Computed values

InGaZnO4 in the amorphous phase, O atom (neighbours Ga at 1.92 Å (which has 4 O), Zn at 1.98 Å (5 O), In at 2.23 Å (5 O), In at 2.35 Å (5 O); 2.49 Å from the defect) at interstitial H (charge -1; as H on metal; nearest metals In at 1.9 Å, Ga at 2.0 Å, Zn at 2.6 Å, Ga at 3.1 Å and Zn at 3.4 Å) by LAK on r2SCAN geometries (remark: such values missed their lab check; a learned potential made the glass; usually not the lowest form at this charge) => ¹⁷O quadrupolar coupling constant C_Q 3.56 MHz, asymmetry parameter η of the electric field gradient tensor 0.78